Computed values

Within DFT (r2SCAN), the H–vacancy complex (H_i–V_Ge) in diamond-cubic germanium (No. 227) (expt. lattice, Q = -1) (remark: such values missed their lab check; the ground state's spin is unsure; one k-point can split like atoms by about 0.3 eV) is found to have a ΔEB(Ge 2p) w.r.t. perfect bulk (initial-state approx., 1 atom, 2.1 Å from defect center) of -0.56 eV, a ΔEB(Ge 2p) w.r.t. perfect bulk (initial-state approx., 1 atom, 2.2 Å from defect center) of -0.82 eV, an initial-state Ge 2p core-level binding-energy shift relative to the perfect crystal, averaged over 2 atoms 2.4 Å from the defect center of -0.06 eV, an initial-state Ge 2p core-level binding-energy shift relative to the perfect crystal, averaged over 2 atoms 3.6 Å from the defect center of -0.27 eV, a ΔEB(Ge 2p) w.r.t. perfect bulk (initial-state approx., 1 atom, 3.7 Å from defect center) of -0.22 eV and an initial-state Ge 2p core-level binding-energy shift relative to the perfect crystal, averaged over 2 atoms 3.8 Å from the defect center of -0.02 eV.
A C atom occupying a Si lattice site (C_Si) in zinc-blende GeSi (ordered alloy, charge state 0) was studied in DFT (r2SCAN) (remark: such values missed their lab check; metastable, as the same atoms form a lower defect; one k-point can split like atoms by about 0.3 eV), where its initial-state Ge 2p core-level binding-energy shift relative to the perfect crystal, averaged over 4 atoms 2.1 Å from the defect center equals 0.47 eV, its initial-state Si 2p core-level binding-energy shift relative to the perfect crystal, averaged over 11 atoms 3.8 Å from the defect center equals 0.01 eV and its initial-state Ge 2p core-level binding-energy shift relative to the perfect crystal, averaged over 4 atoms 4.6 Å from the defect center equals -0.06 eV.